DFT results

LiAlO2 (P41212), neutral Al-on-Li antisite, 32-atom cell by DFT-PBEsol => mean outward shift of the defect site's first shell of neighbours -0.086 Å, largest shift of a host atom 0.445 Å
NbSSe (P-6m2), neutral S on the Se site (S_Se), 24-atom cell, from the pure elements by PBE+D3(BJ) => defect formation energy -0.53 eV
Ag3Zn3CdSn (Pmm2), substitutional Sb on the Sn site (Sb_Sn), 1 in 4 by DFT (LDA) => density of states within about 0.4 eV of the Fermi level 0.294 states/eV per atom
La4Sn2Pb (I-42d) by WC => calculated band gap 0.00 eV
Al4P3As (R3m), Te substituting for P (site 2 of 3), 1 in 12 by DFT-PBE => substitution energy 1.49 eV
Cd2AsPSe6 (R3), free-standing 2D crystal, 4 layers by rVV10 => calculated band gap 0.74 eV
(001) GeSiO4 surface (P21), 7.0 Å film by HSE06@PBE => ionization energy 9.46 eV
Sr3Ca3Au2Hg2 (Amm2) by PET-OMAD-S (machine-learned potential) => energy of formation -0.56 eV/atom